Computed values

Br2 Cl4 Cs2 Hf1 (space group C2/m, No. 12), +2% biaxial strain in the (100) plane by DFT-r2SCAN => longest Br–neighbour distance in the first coordination sphere 2.626 Å, ε_zz (z normal to the (100) plane) -1.039 %